Compound	Symmetry	System	Method	Remark	Result
hydroxylated anatase TiO2(001), with 4.7 terminal OH per nm²	-	C atom (in C2H6Al; bonded to 3 H and Al; C-Al 1.95 Å) of the adsorbed product of the step O-H* + AlMe3 → O-AlMe2* + CH4, coverage 0.78 per nm²	HSE06 ΔSCF on r2SCAN+rVV10 geometries	not checked against measurements; the real surface's full reconstruction is left out; the product may have lower forms	C 1s core-level shift with respect to C bound to 3 H and Al in gaseous TMA -1.41 eV
bare GaN(10-10) surface	-	C atom (bonded to H and 2 C, and to Ga of the surface; one of 2 alike) of intact adsorbed MgCp2, coverage 1.01 × 10¹⁴ cm⁻²	HSE06 ΔSCF on r2SCAN+rVV10 geometries	not checked against measurements; partly dissociated, with a bond stretched by over 18%	C 1s binding energy minus that of C bonded to H, 2 C and Mg in gaseous MgCp2 -0.68 eV
hydroxylated α-Al2O3(0001), with 15.3 bridging OH per nm²	-	C atom (in C2H6AlO; bonded to 3 H and Al) of the adsorbed product of the step O-AlMe2* + H2O2 → O-AlMe(OMe)* + H2O (earlier: AlMe3 monomer binds at O-H and loses Me as CH4), coverage 0.73 per nm²	r2SCAN ΔSCF on r2SCAN+rVV10 geometries	not checked against measurements; the product may have lower forms	C 1s core-level shift with respect to C bound to 3 H and Al in gaseous TMA -1.68 eV; C 1s BE shift (initial-state only, vs. C bound to 3 H and Al in Me3Al gas) -0.85 eV; C 1s core-level shift, final-state (screening) term, referenced to C bound to 3 H and Al in gaseous Al(CH3)3 -0.83 eV
hydroxylated monoclinic HfO2(-111), with 2.3 terminal OH, 2.3 bridging OH and 2.3 H2O per nm²	-	C atom (bonded to H and 2 C; one of 5 alike) of intact adsorbed aniline, coverage 0.76 per nm²	PBEsol ΔSCF on r2SCAN+rVV10 geometries	not checked against measurements	ΔE<sub>B</sub> C 1s vs. gas-phase aniline C bonded to H and 2 C, mean over 5 such atoms -0.11 eV
(0001) surface of β-Si<sub>3</sub>N<sub>4</sub> with OH and NH coverages of 6.0 and 6.0 nm⁻²	-	C atom (bonded to 3 H and C; C-C 1.53 Å; one of 2 alike) of intact adsorbed AlEt3, coverage 0.67 × 10¹⁴ cm⁻²	r2SCAN ΔSCF on r2SCAN+rVV10 geometries	not checked against measurements; the surface is metastable, as it has a lower form	C 1s chemical shift ΔE<sub>b</sub> against C with 3 H and one C as neighbours in a free triethylaluminium (TEAl) molecule -0.62 eV; initial-state contribution to the C 1s core-level shift relative to C bonded to 3 H and C in gaseous AlEt3 0.14 eV; ΔE<sub>FS</sub>(C 1s) relative to C bonded to 3 H and C in gaseous Al(C2H5)3 -0.76 eV
adsorbate-free Al (111) facet	-	C atom (bonded to 2 H, N and C; one of 4 alike) of intact adsorbed Hf(NEtMe)4, coverage 0.69 × 10¹⁴ cm⁻²	RPBE ΔSCF on r2SCAN+rVV10 geometries	not checked against measurements	core-level C 1s binding-energy shift (relative to C bonded to 2 H, N and C in gaseous Hf(NEtMe)4, after adding the adsorbate-free surface's work function) -0.76 eV
CH<sub>3</sub>-terminated α-cristobalite SiO<sub>2</sub>(101) (4.9 Si-CH<sub>3</sub>/nm²)	-	C atom (in C5H8O2; bonded to 3 H and C; one of 2 alike) of reacted acetylacetone (enol) (turned into C6H11O2 (with CH3 from the slab, on Si)), coverage 0.61 × 10¹⁴ cm⁻²	r2SCAN ΔSCF on r2SCAN+rVV10 geometries	not checked against measurements; other products may be lower	ΔBE(C 1s) relative to the C bonded to 3 H and C in gaseous acacH, average of 2 such atoms -1.57 eV; initial-state part of the C 1s shift (relative to C bonded to 3 H and C in gaseous Hacac, a mean over 2 such atoms) -0.62 eV; final-state (screening) part of the C 1s shift (relative to C bonded to 3 H and C in gaseous Hacac, a mean over 2 such atoms) -0.95 eV
adsorbate-free Cu (111) facet	-	C atom (in C2H5N; bonded to 2 H and N) of the adsorbed product of the step NMe2* → MeN=CH2* + H* (earlier: NMe2 is adsorbed alone), coverage 1.14 × 10¹⁴ cm⁻²	r2SCAN ΔSCF on r2SCAN+rVV10 geometries	not checked against measurements; the product may have lower forms	core-level C 1s binding-energy shift (relative to C bonded to 3 H and N in gaseous HNMe2, after adding the adsorbate-free surface's work function) -1.54 eV; initial-state part of the C 1s shift (relative to C bonded to 3 H and N in gaseous HNMe2, after adding the adsorbate-free surface's work function) 2.58 eV; final-state (screening) part of the C 1s shift (relative to C bonded to 3 H and N in gaseous HNMe2, after adding the adsorbate-free surface's work function) -4.12 eV
AlN(10-10) surface with every topmost Al capped by one NH<sub>2</sub> and every topmost N by one H	-	C atom (in C3H10AlN2O; bonded to H, O and 2 C) of the adsorbed product of the step N-AlMe(OiPr)* + N2H4 → N-Al(OiPr)(NHNH2)* + CH4 (earlier: AlMe2(OiPr) monomer binds at N-H and loses Me as CH4), coverage 1.08 × 10¹⁴ cm⁻²	HSE06 ΔSCF on r2SCAN+rVV10 geometries	not checked against measurements; the product may have lower forms	ΔE<sub>B</sub>(C 1s) relative to C bound to H, O and 2 C in the free Me2Al(OiPr) molecule -0.99 eV
monoclinic ZrO<sub>2</sub>(-111) hydroxylated to 4.5 bridged OH groups/nm²	-	C atom (bonded to H, 2 C and Hf; one of 2 alike) of intact adsorbed HfCp(NMe2)3, coverage 0.75 × 10¹⁴ cm⁻²	r2SCAN ΔSCF on r2SCAN+rVV10 geometries	not checked against measurements; partly dissociated, with a bond stretched by over 18%; at best metastable, as a reacted form is lower; a bond of the surface opens	C 1s chemical shift ΔE<sub>b</sub> against C with H, 2 C and Hf neighbours in HfCp(NMe2)3 vapour -1.63 eV; initial-state part of the C 1s shift (relative to C bonded to H, 2 C and Hf in gaseous HfCp(NMe2)3) -0.66 eV; ΔE<sub>FS</sub>, final-state contribution to the C 1s BE shift relative to C bonded to H, 2 C and Hf in gaseous CpHf(NMe2)3 -0.97 eV
Ru(0001)-(2×2) with 0.25 ML of O in hcp sites	-	C atom (bonded to 3 H and C; 2.6 Å above the adsorbate-free surface's top heavy atom; one of 2 alike) of intact adsorbed SiH2(NEt2)2, coverage 0.57 × 10¹⁴ cm⁻²	r2SCAN ΔSCF on r2SCAN+rVV10 geometries	not checked against measurements; partly dissociated, with a bond stretched by over 18%; at best metastable, as a reacted form is lower; a bond of the surface opens	core-level C 1s binding-energy shift (relative to C bonded to 3 H and C in gaseous SiH2(NEt2)2, after adding the adsorbate-free surface's work function) -0.54 eV; initial-state part of the C 1s shift (relative to C bonded to 3 H and C in gaseous SiH2(NEt2)2, after adding the adsorbate-free surface's work function) 1.12 eV; final-state (screening) part of the C 1s shift (relative to C bonded to 3 H and C in gaseous SiH2(NEt2)2, after adding the adsorbate-free surface's work function) -1.66 eV
clean, distorted cubic TaN(100) surface	-	C atom (bonded to 2 H, C and Zn, and to Ta of the surface; one of 2 alike) of intact adsorbed ZnEt2, coverage 0.65 × 10¹⁴ cm⁻²	r2SCAN ΔSCF on r2SCAN+rVV10 geometries	not checked against measurements; the thin slab distorts; the surface is metastable, as it has a lower form; the slab is probably too thin, so it may be 0.4 eV off	core-level C 1s binding-energy shift (relative to C bonded to 2 H, C and Zn in gaseous ZnEt2, after adding the adsorbate-free surface's work function) -1.42 eV; initial-state part of the C 1s shift (relative to C bonded to 2 H, C and Zn in gaseous ZnEt2, after adding the adsorbate-free surface's work function) 0.80 eV; final-state (screening) part of the C 1s shift (relative to C bonded to 2 H, C and Zn in gaseous ZnEt2, after adding the adsorbate-free surface's work function) -2.22 eV
Si(100)-(2×1), with one OH and one H on each dimer, and every OH on the same side of the row	-	C atom (in a molecule with no bond to the surface; bonded to 3 H and S) of intact adsorbed MeSO3H, coverage 0.85 per nm²	PBEsol ΔSCF on r2SCAN+rVV10 geometries	not checked against measurements; the surface is metastable, as it has a lower form; at best metastable, as a reacted form is lower	C 1s core-level shift (CLS) referenced to C with 3 H and one S as bonded neighbors in the free methanesulfonic acid molecule -1.15 eV
hydroxylated (0001) surface of wurtzite ZnO with 5.6 bridging OH groups per nm²	-	C atom (in C2H5OZn; bonded to 2 H, O and C) of the adsorbed product of the step O-ZnEt* + H2O2 → O-Zn(OEt)* + H2O (earlier: ZnEt2 binds at O-H and loses Et as C2H6), coverage 0.92 × 10¹⁴ cm⁻²	r2SCAN ΔSCF on r2SCAN+rVV10 geometries	not checked against measurements; the slab has an unscreened polarization field; the product may have lower forms	ΔE<sub>B</sub>(C 1s) versus C bonded to 3 H and C in ZnEt2 vapour -1.05 eV; initial-state part of the C 1s shift (relative to C bonded to 3 H and C in gaseous ZnEt2) 0.36 eV; ΔE<sub>FS</sub>(C 1s) relative to C bonded to 3 H and C in gaseous ZnEt2 -1.41 eV
adsorbate-free W (110) facet	-	C atom (in C2H4; bonded to 2 H and C, and to 3 W of the surface) of the adsorbed product of the step Et* → CH2=CH2* + H* (earlier: Et is adsorbed alone), coverage 0.88 × 10¹⁴ cm⁻²	r2SCAN ΔSCF on r2SCAN+rVV10 geometries	not checked against measurements; the product may have lower forms	E<sub>B</sub>(C 1s) + Φ(adsorbate-free surface) − E<sub>B</sub>(C 1s, C bonded to 3 H and C in C<sub>2</sub>H<sub>6</sub> gas) -1.23 eV; carbon 1s binding energy shift excluding final-state relaxation (measured from C with 3 H and one C as bonded neighbours in C<sub>2</sub>H<sub>6</sub> vapour, aligned to the vacuum level by adding the adsorbate-free work function) 2.72 eV; final-state term of the C 1s CLS (ref. C bound to 3 H and C in C<sub>2</sub>H<sub>6</sub> gas, adsorbate-free surface WF added) -3.95 eV
4H-SiC	P63mc	Mg on Si's site next to a vacancy of C, 4H polytype, charge 0, on the C site with 4 Si at 1.88 to 1.90 Å and the Si site with 4 C at 1.88 to 1.89 Å, atom: C with 3 Si at 1.81 to 1.83 Å and 1 Mg at 2.08 Å, 2.1 Å from the defect	r2SCAN ΔSCF	such values missed their lab check	C 1s binding energy shift with respect to the corresponding site in the pristine bulk -1.24 eV; C 1s core-level binding energy shift relative to the average over C sites in the perfect crystal -1.26 eV; initial-state contribution to the C 1s core-level shift relative to the same site in the perfect crystal -1.17 eV; final-state contribution to the C 1s core-level shift relative to the same site in the perfect crystal -0.07 eV
bare β-Ga2O3(010)	-	C atom (in C4H10Al; bonded to 2 H, C and Al) of reacted AlEt3 (split into C4H10Al (on Ga and O) and C2H5 (on Ga)), coverage 0.73 per nm²	PBEsol ΔSCF on r2SCAN+rVV10 geometries	not checked against measurements; the surface is metastable, as it has a lower form; other products may be lower	core-level shift (CLS) of C 1s relative to carbon bonded to 2 H, one C and one Al in the free AlEt3 molecule 0.08 eV
bare CoSi2(111), ending in a Si-Co-Si trilayer	-	C atom (bonded to O and Co, and to Co of the surface) of intact adsorbed Co2(CO)8, coverage 0.91 per nm²	PBEsol ΔSCF on r2SCAN+rVV10 geometries	not checked against measurements; at best metastable, as a reacted form is lower	core-level C 1s binding-energy shift (relative to C bonded to O and Co in gaseous Co2(CO)8, a mean over 6 such atoms, after adding the adsorbate-free surface's work function) -3.37 eV
hydroxyl-terminated hexagonal La<sub>2</sub>O<sub>3</sub>(0001) with a surface OH density of 10.0 nm⁻²	-	C atom (in C6H17HfN2O; bonded to 3 H and N; one of 2 alike) of the adsorbed product of the step O-Hf(NEtMe)3* + H2O → O-Hf(NEtMe)2(OH)* + HNEtMe (earlier: Hf(NEtMe)4 binds at O-H and loses NEtMe as HNEtMe), coverage 0.83 × 10¹⁴ cm⁻²	r2SCAN ΔSCF on r2SCAN+rVV10 geometries	not checked against measurements; one of several forms of this termination; the surface is metastable, as it has a lower form; the product may have lower forms; a little less sure, as it converged slowly	core-level C 1s binding-energy shift relative to C bonded to 3 H and N in gaseous Hf(NEtMe)4, a mean over 4 such atoms -1.50 eV; ΔE<sub>FS</sub> for C 1s relative to C bonded to 3 H and N in gaseous Hf(NEtMe)4, mean of 4 such atoms -0.78 eV
bare Cu2O(111)	-	C atom (in C13H17HfO; bonded to 3 H and C; one of 2 alike) of reacted Hf(MeCp)2Me(OMe) (split into C13H17HfO (on O) and CH3 (on Cu)), coverage 0.81 per nm²	PBEsol ΔSCF on r2SCAN+rVV10 geometries	not checked against measurements; another termination may be more stable; the surface is metastable, as it has a lower form; includes a rearrangement of the slab; other products may be lower	core-level C 1s binding-energy shift (relative to C bonded to 3 H and C in gaseous Hf(MeCp)2Me(OMe)) -0.41 eV
Si<sub>0.5</sub>Ge<sub>0.5</sub>(100)-2×1 with 1 ML of H (one on every dimer atom)	-	C atom (in CH3Zn; bonded to 3 H and Zn) of reacted ZnMe2 (split into CH3Zn (on Ge) and CH3 (on Si)), coverage 0.82 × 10¹⁴ cm⁻²	HSE06 ΔSCF on r2SCAN+rVV10 geometries	not checked against measurements; one random arrangement of the alloy; other products may be lower; a charge-transfer final state, so the main line may lie higher	core-level C 1s binding-energy shift (relative to C bonded to 3 H and Zn in gaseous ZnMe2) -1.00 eV
clean Ge(100)-p(2×2) with buckled dimers	-	C atom (bonded to H and 2 C; one of 5 alike) of intact adsorbed aniline, coverage 0.78 × 10¹⁴ cm⁻²	r2SCAN ΔSCF on r2SCAN+rVV10 geometries	not checked against measurements; less sure, as electrons probably drifted into a level that the hole pulls down	ΔE<sub>B</sub> C 1s vs. gas-phase aniline C bonded to H and 2 C, mean over 5 such atoms 0.04 eV; final-state (screening) part of the C 1s shift (relative to C bonded to H and 2 C in gaseous aniline, a mean over 5 such atoms) -1.66 eV
bare (010) surface of NiSi (space group Pnma, b < a and b < c)	-	C atom (bonded to H, 2 C and Hf; one of 5 alike) of intact adsorbed HfCp(NMe2)3, coverage 0.44 × 10¹⁴ cm⁻²	r2SCAN ΔSCF on r2SCAN+rVV10 geometries	not checked against measurements; the thin slab distorts; the surface is metastable, as it has a lower form; a charge-transfer final state, so the main line may lie higher	core-level C 1s binding-energy shift (relative to C bonded to H, 2 C and Hf in gaseous HfCp(NMe2)3, after adding the adsorbate-free surface's work function) 0.09 eV; final-state (screening) part of the C 1s shift (relative to C bonded to H, 2 C and Hf in gaseous HfCp(NMe2)3, after adding the adsorbate-free surface's work function) -1.56 eV
bare Ta(110)	-	C atom (in C2H6N; bonded to 3 H and N; one of 2 alike) of the adsorbed product of the step Ti(NMe2)4 → Ti(NMe2)3* + NMe2*, coverage 0.81 per nm²	PBEsol ΔSCF on r2SCAN+rVV10 geometries	not checked against measurements; the product may have lower forms	core-level C 1s binding-energy shift (relative to C bonded to 3 H and N in gaseous Ti(NMe2)4, a mean over 8 such atoms, after adding the adsorbate-free surface's work function) -0.53 eV